Computed values

formula & symmetry & system & functional & remark & result & observed \\
\hline
6H-Ba$_{3}$FeRu$_{2}$O$_{9}$ & - & at 300 K & r²SCAN+U & metallic, and in good metals electrons carry most of the heat; the lattice part leaves out scattering by electrons, so may be too high & lattice contribution to the thermal conductivity 3.7 W/m·K; lattice thermal conductivity without isotope scattering 3.7 W/m·K; lattice contribution to the thermal conductivity with 100 nm grains 2.8 W/m·K; lattice thermal diffusivity α$_{L}$ 1.4 mm²/s; C$_{V}$/V 2.54 MJ/(m³ K); heat-capacity-weighted anharmonic linewidth-to-frequency ratio in percent 2.0 & - \\
TiOBr & No. 59 & - & r²SCAN+U+rVV10 & - & highest lattice vibrational frequency 748 1/cm; mean vibrational frequency 267 1/cm; T$_{D}$ derived from the average phonon frequency 513 K; largest phonon band gap 0 1/cm; E$_{ZPE}$ 49.7 meV/atom; constant-volume specific heat (Cv, 298 K) 0.441 J/(g K) & - \\
Ba2TbSbO6 & Fm-3m & holes & HSE06 & - & S (300 K, doping 1e+18 cm⁻³) 746 uV/K; S (300 K, doping 1e+19 cm⁻³) 548 uV/K; S (300 K, doping 1e+20 cm⁻³) 351 uV/K; S (300 K, doping 1e+21 cm⁻³) 164 uV/K & - \\
Cu$_{2}$Cr$_{3}$HfSe$_{8}$ & No. 166 & at 600 K & r²SCAN & - & 50% thermal conductivity accumulation frequency 30 1/cm; 90% thermal conductivity accumulation frequency 98 1/cm & - \\
Cd2Zn2Te3Se & C2 & at 300 K & r²SCAN+rVV10 & - & frequency below which phonons contribute 50% of κ$_{L}$ in 100 nm grains 38 1/cm; frequency below which phonons contribute 90% of κ$_{L}$ in 100 nm grains 96 1/cm & - \\
AgIrS2 & P21/m & - & r²SCAN & - & E$_{f}$ -0.40 eV per atom & - \\
Bi$_{3}$SnO$_{7}$ & No. 20 & - & r²SCAN & - & V/N 14.6 Å3/atom & - \\
SrO2 & C2/c & - & r²SCAN & - & distance to the convex hull 0.0 meV/atom; cohesion energy 4.59 eV per atom; crystallographic density D$_{x}$ 4.53 g cm⁻³ & SrO2 (I4/mmm): density = 4.78 g/cm³ \\
BaPdAs$_{2}$ & No. 63 & - & r²SCAN & - & d$_{NN}$(Pd–As) 2.55 Å; d$_{NN}$(Ba–As) 3.41 Å & - \\
Pr$_{2}$O$_{2}$(CN$_{2}$) & No. 164 & at 300 K & r²SCAN & - & frequency below which phonons contribute 50% of κ$_{L}$ in 100 nm grains 91 1/cm; frequency below which phonons contribute 90% of κ$_{L}$ in 100 nm grains 174 1/cm & - \\
Sr$_{2}$PdF$_{6}$ & No. 64 & - & r²SCAN & - & root-mean-square displacement of Sr along one axis at 0 K 0.040 Å; root-mean-square displacement of Pd along one axis at 0 K 0.037 Å; root-mean-square displacement of F along one axis at 0 K 0.065 Å & - \\
Na$_{2}$Si$_{3}$O$_{7}$·H$_{2}$O & No. 14 & Si 2p3/2 XPS peak & HSE06 & - & binding energy below the valence band edge 99.16 eV & - \\